We ran DFT (r2SCAN) on a neutral Al-on-Ag antisite (site 4 of 4) in Ag2Al (Cm) (36-atom cell, Al-rich) and found that its formation energy is 0.05 eV. We ran DFT (PBEsol) on a neutral Ti vacancy (15-fold site) in Ti5Pt3 (P63/mcm) (32-atom cell, Ti-rich) and found that its formation energy is 3.33 eV. When a neutral S vacancy (next to 1 Mo and 2 Ta) in Ta2MoVS8 (Pmm2) (24-atom cell, from the pure elements) is calculated with HSE06+D3(BJ) (remark: doubtful: it includes the strain energy of another functional's geometry), the formation energy is 3.73 eV. We ran DFT (PBEsol) on a neutral vacant vanadium site (Va_V) in Ti₅VAu₂ (#115) (32-atom supercell, elemental reference states) and found that its formation energy is 2.42 eV. When a neutral vacant Cu site (Va_Cu) in Ta₃Cu₂ (#139) (supercell size: 25 atoms, chemical potential limit: Cu-rich) is calculated with r2SCAN+SOC (remark: doubtful: it includes the strain energy of another functional's geometry), the formation energy is 1.60 eV. We ran DFT (r2SCAN) on a neutral Hf antisite on the Zr site (Hf_Zr) in ordered Hf₀.₅Zr₀.₅Au (#99) (32-atom supercell, elemental reference states) and found that its formation energy is 0.05 eV. We ran hybrid DFT (HSE06) on the neutral C self-interstitial (Cᵢ) in Ta₅TiC₅Si (#8) (36-atom supercell, elemental reference states) (remark: doubtful: it includes the strain energy of another functional's geometry) and found that its formation energy is 1.94 eV. We ran hybrid DFT (HSE06) on a neutral Pb vacancy (next to 1 Se and 5 Te) in Pb2CdSeTe2 (C2/m) (36-atom cell, from the pure elements) (remark: doubtful: it includes the strain energy of another functional's geometry) and found that its formation energy is 2.12 eV. When a neutral vacant N site (Va_N) (next to 3 Al and 1 Sc) in ordered Sc₀.₄Al₀.₆N (#44) (50-atom supercell, elemental reference states) is calculated with r2SCAN+D3(BJ)-ATM, the formation energy is 5.15 eV. We ran DFT (PBEsol) on a neutral Nb antisite on the W site (Nb_W) in NbW (#129) (supercell size: 32 atoms, chemical potential limit: W-rich) and found that its formation energy is 0.18 eV. We ran DFT (PBEsol) on a neutral vacant Ge site (Va_Ge) (site 5 of 8) in SnGe₈Si₃ (#6) (24-atom supercell, elemental reference states) (remark: doubtful: a label or description may not fit the structure that was computed) and found that its formation energy is 1.34 eV. We ran DFT-LDA on a neutral B interstitial in AlBN2 (P-4m2) (32-atom cell, from the pure elements) (remark: doubtful: it includes the strain energy of another functional's geometry) and found that its formation energy is 6.39 eV.